| compound | symmetry | theory | ΔH_f [eV/atom] |
|---|---|---|---|
| Pt19Ag6Au5B4 (platinum silver gold boride) | P31m, #157 | r²SCAN | -0.13 |
| Fe16Co32Si15 (iron cobalt silicide) | Im-3m, #229 | r²SCAN | -0.38 |